Crystal; Case; Theory; Remark; Result
amorphous GeS2; reaction Ge-S + HCl → Ge-Cl + H-S of one molecule with one Ge-S bond, at one 2.27 Å bond picked as typical, with the attacked Ge bonded to 4 S, and the leaving S to 2 Ge at an angle of 82° to the bond, before the molecule comes; r2SCAN+rVV10; a learned potential made the glass; "Bader atomic charge Q of the attacked germanium centre 1.38 e; q_Bader(leaving S) -0.74 e"
a-GeSe; reaction Ge-Ge + H2 → Ge-H + H-Ge of one molecule with one Ge-Ge bond, at one 2.72 Å bond picked as typical, with the attacked Ge bonded to 2 Se and 1 Ge, and the leaving Ge to 2 Se and 2 Ge at angles of 114°, 115° and 127° to the bond, at the transition state; r2SCAN+rVV10; a learned potential made the glass; "Bader atomic charge Q of the attacked germanium centre 0.74 e; q_Bader(leaving Ge) 0.58 e; Bader effective charge of the attacking H atom from the molecule -0.27 e; Bader charge on the transferred H atom -0.05 e"